Crystal, Case, Functional, Remark, Result
2×1 reconstruction of the Si0.5Ge0.5 (100) surface terminated with one hydrogen per dimerized atom, "reaction Ge-H* + SiH4 → Ge-SiH3* + H2, 1.22 nm² cell, gas at 10 Pa", transition-state theory on r²SCAN+rVV10, not checked against measurements; one random arrangement of the alloy, log10 of the pre-exponential factor for product desorption in s⁻¹ at 250 °C 12.0; common logarithm of k_des in s⁻¹ for the volatile product at 250 °C 12.7
"amorphous Si2N2O with 1.7 NH2, 3.4 OH and 3.4 NH per nm²", "reaction O-H* + GeH4 → O-GeH3* + H2, 1.18 nm² cell, gas at 10 Pa", transition-state theory on r²SCAN+rVV10, not checked against measurements; its edge-sharing tetrahedra may be unusually reactive; one patch of a glass that a learned potential made; the slab has a lower form, log10 of the pre-exponential factor for product desorption in s⁻¹ at 250 °C 12.0; common logarithm of k_des in s⁻¹ for the volatile product at 250 °C 12.3
amorphous Al2O3 film surface with an areal OH density of 7.2/nm², "reaction O-H* + MoOF4 → O-MoOF3* + HF at a full inhibitor layer of acetylacetone (enol) (bound by Hacac + OH* → C5H7O2* + H2O; 3.6 per nm²), 1.11 nm² cell, gas at 10 Pa", transition-state theory on r²SCAN+rVV10, not checked against measurements; one patch of a glass that a learned potential made; the slab has a lower form; with estimated vibrations, log10 of the pre-exponential factor for product desorption in s⁻¹ at 400 °C 14.2
2×1-reconstructed Ge(100) with both atoms of each dimer terminated by one H apiece, "reaction Ge-H* + GeH4 → Ge-GeH3* + H2, 1.28 nm² cell, gas at 10 Pa", transition-state theory on r²SCAN+rVV10, not checked against measurements; other bonds change too, log10 of the pre-exponential factor for product desorption in s⁻¹ at 250 °C 11.7; common logarithm of k_des in s⁻¹ for the volatile product at 250 °C 12.3